DFT results

H3AlO3 in P212121, +2% biaxial strain in the (001) plane, other dimensions held; DFT-PBE; mean nearest-neighbour distance: 1.125 Å; shortest H–neighbor distance in the first coordination shell: 0.985 Å; longest H–neighbour distance in the first coordination sphere: 0.998 Å